Computed values

Q: What does HSE06 ΔSCF on r2SCAN+rVV10 geometries give for a Zr atom (in a molecule with no bond to the surface; bonded to 4 N) of intact adsorbed Zr(NMe2)4 on (0001) surface of β-Si3N4 with NH2 and NH coverages of 6.0 and 6.0 nm⁻² (surface concentration Γ = 0.67 nm⁻²) (remark: its lab check passed, but had no case like this; its calibration, in a metal, may not carry over; less sure for a transition metal in a compound)?
A: The Zr 3d5/2 binding energy (referenced to the vacuum level of the adsorbate-free surface, calibrated to one measured line) is 184.62 eV.

Task: estimate the PBEsol ΔSCF on r2SCAN+rVV10 geometries result for a Zr atom (bonded to 4 Cl, and to 2 N of the surface) of intact adsorbed ZrCl4 on clean GaN(10-10) slab (surface concentration Γ = 1.01 nm⁻²) (remark: its lab check passed, but had no case like this; its calibration, in a metal, may not carry over; less sure, as electrons probably drifted into a level that the hole pulls down; less sure for a transition metal in a compound).
Answer: Zr 3d5/2 binding energy (referenced to the vacuum level of the adsorbate-free surface, calibrated to one measured line) 186.79 eV